non-crystalline Si2N2O, reaction Si-N + H2 → Si-H + H-N of one molecule with one Si-N bond, for cleavage of one 1.77 Å bond selected for a low transition-state energy, where the attacked Si has 4 N neighbors and the departing N has 3 Si neighbors, with angles of 120° and 132° to the bond at that N by r2SCAN on r2SCAN+rVV10 geometries (remark: the same calculation in r2SCAN+rVV10 missed its lab check on reaction energies; a learned potential made the glass) → net reaction energy E_rxn (reference: molecule in vacuum and empty glass matrix, negative values favorable) 0.47 eV
dissociation of adsorbed ZnCl into adsorbed Zn and Cl on Mo(110) by rev-vdW-DF2 (remark: this method puts whole depositions too far uphill) → ΔE of reaction with adsorbates at infinite separation -0.64 eV
AlH(N(CH3)2)* → AlH* + N(CH3)2* on Al/Co-terminated CoAl(110) by optB88-vdW//rev-vdW-DF2 (remark: this method puts whole depositions too far uphill) → ΔE of reaction with adsorbates at infinite separation 0.76 eV
a-Al2O3 slab with 7.2 surface OH per nm², reaction O-H* + Ti(NMe2)4 → O-Ti(NMe2)3* + HNMe2 (Ti(NMe2)4 = tetrakis(dimethylamido)titanium), surface cell area 1.11 nm² by r2SCAN+rVV10 (remark: not checked against measurements; one patch of a glass that a learned potential made; other bonds change too; the gaseous product is hardly bound there; the slab has a lower form) → ΔEr for forming the adsorbed products from the non-interacting reactants -1.53 eV
MoI4* + Si* → MoI3* + SiI* on Si-terminated tetragonal MoSi2(112) by RPBE//rev-vdW-DF2 (remark: this method puts whole depositions too far uphill; the surface itself rearranges) → ΔE of reaction with adsorbates at infinite separation -1.55 eV
cyclo[C(CHC)CHCCHCHCH](ads) + O(ads) → cyclo[C(CHC)CCCHCHCH](ads) + OH(ads) on Ru(10-11) by optB88-vdW//rev-vdW-DF2 (remark: not checked against measurements) → ΔE of reaction with adsorbates at infinite separation 0.40 eV
Al–N(CH3)2 bond cleavage in Al(N(CH3)2)2Cl* giving Al(N(CH3)2)Cl* + N(CH3)2* on the Al termination of RuAl(100) by rev-vdW-DF2 (remark: this method puts whole depositions too far uphill) → ΔE of reaction with adsorbates at infinite separation 0.88 eV
reaction star-C4* → CCC* + C* on Ru/Si-terminated CsCl-type RuSi(110), star-C4: three bare carbon atoms around a fourth by RPBE//rev-vdW-DF2 (remark: not checked against measurements) → ΔE of reaction with adsorbates at infinite separation 0.12 eV
reaction SiH4* → SiH3* + H* on Ni/Si-terminated NiSi(111) precovered with 1.9 (Cp) per nm², supercell area of 1.54 nm² by r2SCAN+rVV10//rev-vdW-DF2 (remark: not checked against measurements) → ΔE of reaction with adsorbates at infinite separation -1.44 eV
the reaction Mo(NH2)I3* → Mo(NH2)I2* + I* on Mo/N-terminated β-Mo2N(001) by r2SCAN+rVV10//rev-vdW-DF2 (remark: this method puts whole depositions too far uphill; the program warned about an electronic state; close to its periodic image, so may depend on the cell's size) → ΔE of reaction with adsorbates at infinite separation -0.48 eV
reaction of adsorbed HCl with adsorbed O to give adsorbed OH and adsorbed Cl on the (100) surface of CoSi terminated by both Co and Si by r2SCAN+rVV10//rev-vdW-DF2 (remark: not checked against measurements; the energy of spin polarization is rev-vdW-DF2's; the slab's lower magnetic state isn't used) → ΔE of reaction with adsorbates at infinite separation -1.24 eV
elementary step SiClI3* + * → SiI3* + Cl* on TaSi2(10-12) with Si termination by r2SCAN+rVV10//rev-vdW-DF2 (remark: not checked against measurements) → ΔE of reaction with adsorbates at infinite separation -1.43 eV
CCHCHC(ads) → CHCHC(ads) + C(ads) on Rh(111) by rev-vdW-DF2 (remark: not checked against measurements) → ΔE of reaction with adsorbates at infinite separation 0.54 eV
amorphous SiO2 with 4.1 OH per nm², reaction O-H* + Si2Cl6 → O-Si(SiCl3)Cl2* + HCl, 1.45 nm² cell by ωB97M-V//r2SCAN+rVV10 (remark: not checked against measurements; one patch of a glass that a learned potential made; the slab has a lower form) → ΔEr for forming the adsorbed products from the non-interacting reactants -0.98 eV, overall reaction energy, separated reactants to separated products -0.65 eV, by-product desorption energy 0.33 eV
the reaction CH3C* → CH3* + C* on Si-terminated ZrSi2(021) (axes c < a < b) by optB88-vdW//rev-vdW-DF2 (remark: not checked against measurements) → ΔE of reaction with adsorbates at infinite separation -0.51 eV
elementary step CH2NH* + * → CH2* + NH* on Co(0001) by rev-vdW-DF2 (remark: not checked against measurements) → ΔE of reaction with adsorbates at infinite separation -0.39 eV